Tl2Sn2TeS4 [C2/c] was studied in r2SCAN+rVV10, where its G-modulus equals 15 GPa and its elastic modulus equals 39 GPa.
orthorhombic Mo3B4 [Immm] was studied in PBEsol, where its G-modulus equals 194 GPa and its elastic modulus equals 485 GPa.